{"compound": "Zr2ON2", "space_group": "P1", "system": "positive charge carriers (holes)", "method": "HSE06 with spin–orbit coupling", "thermopower at 600 K for a doping level of 1e+18 cm⁻³ [μV K⁻¹]": 681, "thermopower at 600 K for a doping level of 1e+19 cm⁻³ [μV K⁻¹]": 483, "thermopower at 600 K for a doping level of 1e+20 cm⁻³ [μV K⁻¹]": 286, "thermopower at 600 K for a doping level of 1e+21 cm⁻³ [μV K⁻¹]": 96}
{"compound": "Cu3SbSe4", "space_group": "P-43m", "method": "DFT (r2SCAN)", "vibrational Helmholtz energy A_vib at 50 K [meV/atom]": 24, "vibrational Helmholtz energy A_vib at 100 K [meV/atom]": 18, "vibrational Helmholtz energy A_vib at 200 K [meV/atom]": -6, "vibrational Helmholtz energy A_vib at 298 K [meV/atom]": -42, "vibrational Helmholtz energy A_vib at 600 K [meV/atom]": -195, "vibrational Helmholtz energy A_vib at 1000 K [meV/atom]": -458}
{"compound": "HfSc2Ag2S6", "space_group": "P-31m", "system": "positive charge carriers (holes)", "method": "r²SCAN with spin–orbit coupling", "remark": "The undoped crystal's own electrons and holes change the coefficient by 10 μV/K or more up to 10¹⁸ per cm³ at 900 K, and the second set's often at heavier doping and lower temperature too. Those values hang on the gap, and on giving electrons and holes the same relaxation time. r2SCAN usually makes a gap too narrow. HSE06 gives these bands a gap of 1.82 eV", "highest power factor normalised by the relaxation time at 300 K [×10¹⁰ W/(m K² s)]": 31, "highest power factor normalised by the relaxation time at 600 K [×10¹⁰ W/(m K² s)]": 59, "highest power factor normalised by the relaxation time at 900 K [×10¹⁰ W/(m K² s)]": 85}
{"compound": "WTaBa2O6", "space_group": "Fm-3m", "method": "r²SCAN+U", "maximum phonon frequency [cm⁻¹]": 802, "centroid of the phonon DOS [cm⁻¹]": 303, "Debye temperature from the mean phonon frequency [K]": 580, "largest gap in the vibrational density of states (VDOS) [cm⁻¹]": 111, "zero-point vibrational energy (ZPVE) [meV/atom]": 56.3, "specific heat c_v at 298 K [J/g·K]": 0.276}
{"compound": "Y4N2SeS2", "space_group": "C2/m", "system": "at 600 K", "method": "DFT (r2SCAN)", "median speed of the phonons responsible for heat conduction along the easiest heat-flow direction [km/s]": 2.4, "median phonon scattering time for heat-carrying modes in the direction of best heat conduction [ps]": 6.5}
{"compound": "2H delafossite AlCuO2", "method": "DFT (r2SCAN)", "orientation-averaged linear expansion coefficient α(300 K) [10⁻⁶/K]": 6.3, "mean coefficient of linear thermal expansion from 300 to 1000 K [10⁻⁶/K]": 8.2, "direction-averaged linear thermal expansivity at 300 K from a full quasi-harmonic calculation [10⁻⁶/K]": 6.5, "average Gruneisen parameter at 300 K": 1.14, "rate of pressure rise with temperature at constant volume at 300 K [MPa/K]": 3.3, "zero-point volume expansion [% of volume]": 0.89, "experiment": "AlCuO2 (delafossite, R-3m): linear thermal expansion coefficient = 11.2 10⁻⁶/K (along a, 298 to 1273 K)"}
{"compound": "IrZr2Si2", "space_group": "P4/mbm", "method": "PBEsol with spin–orbit coupling", "T_c (μ* = 0.10) [K]": 0.43, "T_c (μ* = 0.16) [K]": 0.00}
{"compound": "Ni3Tl2Se4", "space_group": "Fmmm", "system": "at 300 K", "method": "DFT (r2SCAN)", "phonon frequency below which 50% of the heat is carried for a grain size of 100 nm [cm⁻¹]": 83, "phonon frequency below which 90% of the heat is carried for a grain size of 100 nm [cm⁻¹]": 164}